reaction Si3H8* → SiH3SiH2* + SiH3* on Co/Si-terminated CoSi(100) precovered with 1.9 (Cp) per nm², surface cell area 1.56 nm²
functional: rev-vdW-DF2
Si-Si distance in the transition state (breaking bond): 3.57 Å
magnitude of the transition state's imaginary frequency (rigid slab): 127 cm-1
net Bader charge on the adsorbate in the transition state: -0.03 e
zero-point correction to the forward barrier: -0.03 eV